Computed values

## In2GaAs2Sb (space group P1)
r2SCAN meta-GGA results
length of lattice vector a: 4.305 Å
b lattice parameter: 6.124 Å
c lattice constant: 7.485 Å
volumetric mass density: 5.536 g/cm^3
average distance from each atom to its closest neighbor: 2.566 Å
average nearest-neighbor distance around As (CN = 4): 2.597 Å